Computed values

formula  case  method  remark  0 K emission peak width (FWHM) for capture of a CBM electron by the +1 charge state [eV]
AlN  iron-for-aluminum substitution, net spin 4 μB at charge +1 and 5 μB at charge 0  r²SCAN  such values missed their lab check  0.55